First-principles data

Si(100)-(2×1), with one H on each dimer atom versus amorphous SiO2 with 4.1 OH per nm², initial uptake of tricarbonyl(trimethylenemethane)ruthenium after the inhibitor trimethoxy(propyl)silane (100 Pa; a layer with a one-molecule gap in each cell wherever it stays), precursor at 10 Pa
functional: transition-state theory on ωB97M-V//r2SCAN+rVV10 (no better than guessing on published processes)
remark: r2SCAN+rVV10 missed its lab check on sticking probabilities; first steps on ideal surfaces, not a film's selectivity; one patch of a glass that a learned potential made; the reference surface relaxed to a lower form; the slab has a lower form; this approach missed its lab check on selectivity; uptake on H-terminated Si is rough
decadic logarithm of the rate of uptake on H-terminated Si normalised to that on SiO2 (150 °C): -10.5
decadic logarithm of the rate of uptake on H-terminated Si normalised to that on SiO2 (250 °C): -7.1